orthorhombic Nb2VC3 (Immm)
functional: DFT (r2SCAN)
remark: doubtful: it includes the strain energy of another functional's geometry
ΔH_mix relative to NbC (Fm-3m) and VC (Fm-3m): 47.75 meV/atom